First-principles data

With r2SCAN, we obtain for a substitutional C dopant next to a Cr interstitial defect in Si (spin magnetic moments of 5 and 4 μB in charge states +1 and 0, respectively, metastable in charge state 0) (remark: the pair isn't bound at some charges) a mass-weighted lattice relaxation ΔQ between the +1 and 0 charge states of 1.11 amu^½ Å and a ΔR_max between charge states +1 and 0 of 0.10 Å.

With r2SCAN, we obtain for interstitial P in zinc-blende GaP [F-43m] (net spin 0 μB at charge +1 and 1 μB at charge 0, in a metastable form at charge 0) a mass-weighted lattice relaxation ΔQ between the +1 and 0 charge states of 5.07 amu^½ Å and a ΔR_max between charge states +1 and 0 of 0.55 Å.

Calculations on near-interface V_O in a Hf0.5Zr0.5O2/SiO2/Si(001) heterostructure (2.1 Å into the amorphous SiO2 from interface 2, the first interface of SiO2 with Hf0.5Zr0.5O2, at a site bonded to 2 Si) with HSE06 (remark: one site in one model; a metastable level; includes a wider rearrangement of the stack; not converged with the cell's size; this method missed its lab check) yield a 1D configuration coordinate offset ΔQ, charge states +2/+1 of 3.8 amu^½ Å.

Calculations on Mo on Ga's site in zinc-blende GaAs [F-43m] (net spin 2 μB at charge +1 and 1 μB at charge 0) with DD-r2SCAN (remark: the spin is unsure) yield a mass-weighted lattice relaxation ΔQ between the +1 and 0 charge states of 1.10 amu^½ Å and a ΔR_max between charge states +1 and 0 of 0.04 Å.

Calculations on a Ti-for-Hf substitution next to a Li interstitial defect in m-HfO2 (net magnetization 0 μB (q = +1), 1 μB (q = 0)) with HISS yield a mass-weighted lattice relaxation ΔQ between the +1 and 0 charge states of 2.43 amu^½ Å and a ΔR_max between charge states +1 and 0 of 0.16 Å.

With HSE06, we obtain for near-interfacial O_i defect in an a-Al2O3/a-SiO2 stack (a-SiO2 side, 0.1 Å from interface 2, nearest neighbors 1 Al and 1 O (q = +1), 3 Al (q = -2)) (remark: one site in one model; a metastable level; this method missed its lab check; includes rebonding) a 1D configuration coordinate offset ΔQ, charge states 0/-1 of 10.8 amu^½ Å.

Calculations on W on Si's site near the interface of SiO2 on Si(001) (model 3) (1.4 Å into the amorphous SiO2 from interface 2, at a site bonded to 4 O) with HSE06 (remark: one site in one model; this method missed its lab check) yield a 1D configuration coordinate offset ΔQ, charge states +1/0 of 6.1 amu^½ Å.

Calculations on a C-for-O substitution in A-type La2O3 (net magnetization 2 μB (q = +2), 1 μB (q = +1)) with DD-r2SCAN (remark: one charge is never the lowest (negative U)) yield a mass-weighted lattice relaxation ΔQ between the +2 and +1 charge states of 3.17 amu^½ Å and a ΔR_max between charge states +2 and +1 of 0.28 Å.

With r2SCAN, we obtain for a C-for-O substitution next to the O vacancy in beta-Ga2O3 [C2/m] (3-fold Ga-coordinated O site (mean distance 1.91 Å) and 4-fold Ga-coordinated O site (mean distance 2.01 Å), total magnetic moment 1 μB for q = +1 and 0 μB for q = 0, metastable configuration for q = +1) (remark: one charge is never the lowest (negative U)) a mass-weighted lattice relaxation ΔQ between the +1 and 0 charge states of 2.59 amu^½ Å and a ΔR_max between charge states +1 and 0 of 0.17 Å.

Calculations on N on O's site near the interface of amorphous HfO2 on amorphous InGaZn4O7 (6.5 Å into the amorphous InGaZn4O7 from interface 2, at a site bonded to 1 Ga + 1 In + 2 Zn) with HSE06 (remark: one site in one model; one charge is only metastable; the glass itself may hold the carrier; includes a wider rearrangement of the stack; not converged with the cell's size; an unsure charge correction; this method missed its lab check; includes rebonding) yield a 1D configuration coordinate offset ΔQ, charge states +5/+4 of 11.3 amu^½ Å.

Calculations on Sn on In's site next to a vacancy of O in bixbyite In2O3 [Ia-3] (on the In site with 6 O neighbours at a mean 2.19 Å, net spin 1 μB at charge +2 and 0 μB at charge +1) with DD-r2SCAN (remark: one charge is never the lowest (negative U); the pair isn't bound at some charges) yield a mass-weighted lattice relaxation ΔQ between the +2 and +1 charge states of 3.22 amu^½ Å and a ΔR_max between charge states +2 and +1 of 0.22 Å.

With DD-r2SCAN, we obtain for a N-for-O substitution in bixbyite Sc2O3 (net magnetization 2 μB (q = +3), 1 μB (q = +2)) (remark: one charge is never the lowest (negative U)) a mass-weighted lattice relaxation ΔQ between the +3 and +2 charge states of 1.86 amu^½ Å and a ΔR_max between charge states +3 and +2 of 0.16 Å.

Calculations on O_i in the interfacial region of Si2N2O on Si(001) (1.8 Å into Si, measured from interface 2, 2 Si bonds (q = 0), 2 Si bonds (q = -2)) with HSE06 (remark: one site in one model; one charge is only metastable; this method missed its lab check; includes rebonding) yield a 1D configuration coordinate offset ΔQ, charge states 0/-1 of 11.6 amu^½ Å.

Calculations on a Li-for-Ga substitution next to a F interstitial defect in GaN (net magnetization 0 μB (q = -1), 1 μB (q = -2)) with HISS yield a mass-weighted lattice relaxation ΔQ between the -1 and -2 charge states of 6.05 amu^½ Å and a ΔR_max between charge states -1 and -2 of 1.27 Å.

Calculations on a Ti-for-Ga substitution in CuAu-type GaInAs2 (net magnetization 0 μB (q = +1), 1 μB (q = 0)) with HISS (remark: one charge would lose its carrier to a band) yield a mass-weighted lattice relaxation ΔQ between the +1 and 0 charge states of 1.81 amu^½ Å and a ΔR_max between charge states +1 and 0 of 0.07 Å.

Calculations on a P-for-Si substitution next to a P-for-Si substitution in α-quartz SiO2 [P3221] (spin magnetic moments of 1 and 0 μB in charge states -1 and -2, respectively, metastable in charge state -2) with DD-r2SCAN (remark: one charge is never the lowest (negative U); it has rearranged away from the named sites) yield a mass-weighted lattice relaxation ΔQ between the -1 and -2 charge states of 9.38 amu^½ Å and a ΔR_max between charge states -1 and -2 of 1.00 Å.

Calculations on a substitutional Zr dopant in cubic diamond (C) (net magnetization 1 μB (q = +1), 0 μB (q = 0)) with HSE06 yield a mass-weighted lattice relaxation ΔQ between the +1 and 0 charge states of 1.32 amu^½ Å and a ΔR_max between charge states +1 and 0 of 0.12 Å.

With HSE06, we obtain for a Mg-for-Si substitution next to the C self-interstitial in 4H-SiC (Si k-site, spin moment 0 μB at q = +2, 1 μB at q = +1, not the ground-state structure at q = +2 but a metastable one) (remark: it has rearranged away from the named sites; the same atoms are lower as another defect) a mass-weighted lattice relaxation ΔQ between the +2 and +1 charge states of 1.05 amu^½ Å and a ΔR_max between charge states +2 and +1 of 0.12 Å.

With HISS, we obtain for the Ti vacancy in anatase (TiO2) (spin magnetic moments of 1 and 0 μB in charge states -1 and -2, respectively, metastable in charge state -2) (remark: one charge is never the lowest (negative U)) a mass-weighted lattice relaxation ΔQ between the -1 and -2 charge states of 2.04 amu^½ Å and a ΔR_max between charge states -1 and -2 of 0.17 Å.

With HSE06, we obtain for interstitial O near the interface of orthorhombic Hf0.5Zr0.5O2(100) on amorphous SiO2 (1.6 Å into the orthorhombic Hf0.5Zr0.5O2 from interface 2, bonded to 2 Hf + 1 O + 1 Zr at charge +2, bonded to 1 Hf + 2 Zr at charge -2) (remark: one site in one model; includes a wider rearrangement of the stack; the defect moves or rebonds away from this site; this method missed its lab check; includes rebonding) a 1D configuration coordinate offset ΔQ, charge states 0/-2 of 21.9 amu^½ Å.

Calculations on a regular Ge-Si bond near the interface of SiO2 on Ge(001) (0.2 Å into the amorphous SiO2 from interface 2, at a site bonded to 2 Ge + 1 O + 1 Si) with HSE06 (remark: one site in one model; one charge is only metastable; includes a wider rearrangement of the stack; the defect moves or rebonds away from this site; not converged with the cell's size; this method missed its lab check; includes rebonding) yield a 1D configuration coordinate offset ΔQ, charge states +2/+1 of 8.8 amu^½ Å.

With r2SCAN, we obtain for the Hf vacancy in ZrHfO4 [Pc] (net magnetization 1 μB (q = -1), 0 μB (q = -2)) a mass-weighted lattice relaxation ΔQ between the -1 and -2 charge states of 2.67 amu^½ Å and a ΔR_max between charge states -1 and -2 of 0.25 Å.

With HSE06, we obtain for near-interfacial O_i defect in an a-Al2O3/a-In3GaZn2O8 stack (depth 3.4 Å in a-In3GaZn2O8 from interface 2, q = 0: 1 In, 1 O and 1 Zn neighbours, q = -2: 1 In and 2 Zn neighbours) (remark: one site in one model; a metastable level; the glass itself may hold the carrier; this method missed its lab check; includes rebonding) a 1D configuration coordinate offset ΔQ, charge states 0/-1 of 6.0 amu^½ Å.

With DD-r2SCAN, we obtain for a Si-for-Al substitution next to a H interstitial defect in sapphire (Al2O3) (spin magnetic moments of 1 and 0 μB in charge states +1 and 0, respectively, metastable in charge state +1) (remark: one charge is never the lowest (negative U)) a mass-weighted lattice relaxation ΔQ between the +1 and 0 charge states of 1.78 amu^½ Å and a ΔR_max between charge states +1 and 0 of 0.46 Å.

With DD-r2SCAN, we obtain for a B-for-Si substitution next to an O-for-N substitution in beta-Si3N4 (3-fold Si-coordinated N site, mean distance 1.73 Å, total magnetic moment 0 μB for q = 0 and 1 μB for q = -1) (remark: one charge is never the lowest (negative U)) a mass-weighted lattice relaxation ΔQ between the 0 and -1 charge states of 1.39 amu^½ Å and a ΔR_max between charge states 0 and -1 of 0.36 Å.

With HSE06, we obtain for V_In near the interface of Al2O3 with cation-terminated In0.5Ga0.5As(001) (6.4 Å into the In0.5Ga0.5As from interface 2, the lower cation-terminated (001) face of In0.5Ga0.5As against Al2O3, at a site bonded to 4 As) (remark: one site in one model; the defect moves or rebonds away from this site; this method missed its lab check; includes rebonding) a 1D configuration coordinate offset ΔQ, charge states +1/-2 of 23.6 amu^½ Å.

Calculations on a P-for-Se substitution in 2H-WSe2 (net magnetization 1 μB (q = 0), 0 μB (q = -1)) with HISS yield a mass-weighted lattice relaxation ΔQ between the 0 and -1 charge states of 0.97 amu^½ Å and a ΔR_max between charge states 0 and -1 of 0.05 Å.

Calculations on an As vacancy near the heterointerface of In0.5Ga0.5As grown pseudomorphically on InP(001) (depth in In0.5Ga0.5As = 9.6 Å relative to interface 2, first-shell neighbours 2×Ga, 2×In) with HSE06 (remark: one site in one model; one charge is only metastable; the defect moves or rebonds away from this site; not converged with the cell's size; this method missed its lab check; includes rebonding) yield a 1D configuration coordinate offset ΔQ, charge states -1/-3 of 12.6 amu^½ Å.

With HSE06, we obtain for a substitutional As dopant next to a substitutional C dopant in Ge (net magnetization 1 μB (q = 0), 0 μB (q = -1)) (remark: the pair isn't bound at some charges) a mass-weighted lattice relaxation ΔQ between the 0 and -1 charge states of 1.56 amu^½ Å and a ΔR_max between charge states 0 and -1 of 0.19 Å.

With DD-r2SCAN, we obtain for a Co-for-B substitution in c-BN (net magnetization 1 μB (q = +1), 2 μB (q = 0)) a mass-weighted lattice relaxation ΔQ between the +1 and 0 charge states of 0.75 amu^½ Å and a ΔR_max between charge states +1 and 0 of 0.09 Å.

Calculations on Fe on Si's site in Si2N2O [Cmc21] (net spin 5 μB at charge -1 and 4 μB at charge -2) with HSE06 yield a mass-weighted lattice relaxation ΔQ between the -1 and -2 charge states of 1.46 amu^½ Å and a ΔR_max between charge states -1 and -2 of 0.19 Å.

Calculations on Ni on Ga's site in zinc-blende GaSb [F-43m] (net spin 2 μB at charge -1 and 1 μB at charge -2) with DD-r2SCAN yield a mass-weighted lattice relaxation ΔQ between the -1 and -2 charge states of 2.87 amu^½ Å and a ΔR_max between charge states -1 and -2 of 0.12 Å.